formula, symmetry, system, measured, method, remark, result
O3-NaScO2, R-3m, (10-14) surface, -, DFT (r2SCAN), -, ionization potential 5.00 eV
ordered CuAlSe1.5S0.5, C2, -, -, r²SCANh, -, calculated least direct gap 2.42 eV; calculated band gap with spin-orbit coupling 2.40 eV; density 4.50 g/cm³; energy above competing phases 5 meV/atom
CdAsP, I2_12_12_1, -, -, derived from AFQMC on cohesion (with the RPA's size correction), -, correlation contribution to the cohesive energy 1.70 eV per atom
CaTiAs2, R-3m, -, -, DFT (r2SCAN), -, relative energy of the chalcopyrite form 300 meV per atom
ordered PdSn0.5Ge0.5, Pbcm, -, -, DFT (r2SCAN), -, volume 18.2 Å³/atom
InAsTe3, R3m, -, -, a fit to the RPA's screening (on r²SCAN's bands), -, inverse range of the screening 1.19 Å⁻¹
ZrRuZn4, F-43m, (111) face, -, DFT (r2SCAN), may be polar, surface energy 1.79 J/m2
La2Te5, Cmcm, -, -, hybrid DFT (HSE06), -, calculated band gap 0.00 eV
Ra2HCl2F, P4/nmm, -, -, DFT (r2SCAN), -, density 5.89 g/cm³; energy above competing phases 0 meV/atom; cohesive energy 4.12 eV/atom
Hg2SiSe2S2, C2, -, -, r²SCAN+rVV10, -, mass that the first step takes up as O2 4.9 %
lizardite (Mg3Si2O5(OH)4), P31m, -, "density = 2.57 g/cm³ (lizardite, average specific gravity of natural mineral)", DFT (r2SCAN), -, density 2.58 g/cm³; energy above competing phases -10 meV/atom; cohesive energy 5.17 eV/atom
Ba4Mo3O10, I4/mmm, -, -, DFT (r2SCAN), -, bulk modulus 151 GPa
MnFeAs, P-62m, -, -, DFT (r2SCAN), -, formation energy -0.21 eV/atom
ordered Cd0.2Zn0.8Se0.8S0.2, Imm2, -, -, DFT (r2SCAN), -, shear modulus 27 GPa; Young's modulus 71 GPa
epsilon-Cu3Sb, Pmmn, -, -, DFT (r2SCAN), -, shear modulus 25 GPa; Young's modulus 70 GPa
Pd3Si, Pm-3m, -, Pd3Si (Pnma): formation enthalpy = -0.655 eV/atom (298 K), DFT (r2SCAN), -, formation energy -0.39 eV/atom
V3Zn, Pm-3n, -, -, DFT (r2SCAN), -, formation energy -0.02 eV/atom
FeCo4Ga, P3m1, -, -, DFT (r2SCAN), -, bulk modulus 185 GPa
Cu4MnSe4, C2/m, -, -, DFT (r2SCAN), the magnetic order is undecided, largest atomic moment 4.39 μB; magnetisation 0.00 T; size of the spin polarisation at Fermi level 0.00 %; lead of parallel spins over the best other order -3 meV per magnetic atom
α-ThSi2-type LaGe2, I41/amd, -, -, DFT (r2SCAN), -, magnetic moment 0.00 μB/atom
Rb3AsS4, I-43m, -, -, DFT (r2SCAN), -, magnetic moment 0.00 μB/atom
BaS3, P-42_1m, -, -, DFT (r2SCAN), -, bulk modulus 38 GPa
ordered Mg0.5Cd0.5Se, Pmn2_1, -, -, hybrid DFT (HSE06), -, calculated least direct gap 2.40 eV
TaFeGe, Pnma, "(112) surface, no spin", -, DFT-PBEsol, -, work function 4.66 eV
stannite Cu2CdSiTe4, -, -, -, hybrid DFT (HSE06), -, calculated band gap 1.32 eV
MnRuGa2, P4/mmm, -, -, "PBEsol+DMFT at 600 K with a fixed double counting, paramagnetic", -, paramagnet's gap by DMFT 0.0 eV; largest instantaneous local moment along one axis by DMFT 3.10 μB; paramagnet's largest lasting local moment along one axis by DMFT 2.77 μB
MnGa2F6, C2/c, -, -, r²SCAN+U, -, magnetic moment 0.00 μB/atom
Cu3Au-type MnZn3, -, -, -, DFT (r2SCAN), -, calculated band gap 0.00 eV
V3MoO6, R3, -, -, r²SCAN+U, -, shear modulus 62.3 GPa; Young's modulus 170 GPa
L10 MnPd, -, -, "MnPd (CuAuI type, P4/mmm): ordered moment = 4.4 μB (for Mn, 298 K, neutron diffraction)", DFT (r2SCAN), -, largest atomic moment 4.12 μB; magnetisation 0.00 T; size of the spin polarisation at Fermi level 0.00 %; lead of parallel spins over the best other order -162 meV per magnetic atom
Nb7Ru6B8, P6/m, -, -, DFT (r2SCAN), -, density 9.08 g/cm³; energy above competing phases -24 meV/atom; cohesive energy 6.97 eV/atom; states at Fermi level 0.39 per eV per atom
BaPtI6, R-3, -, -, DFT (r2SCAN), -, formation energy -0.81 eV/atom